Simulation summary

r2SCAN meta-GGA run on cubic copper (Fm3̄m), Mo-S pair (Mo on Cu's site and S on Cu's site), 108-site supercell, 4.53 Å apart, on lattice sites 4.37 Å apart, sharing 2 host neighbours finished: change in relaxation volume upon pair formation = -0.1 Å^3, largest displacement among the host lattice atoms = 0.06 Å, net Bader charge of molybdenum = 0.55 e, closest Mo-Cu contact = 2.56 Å, Mo off-site displacement = 0.02 Å, net Bader charge of sulfur = -0.75 e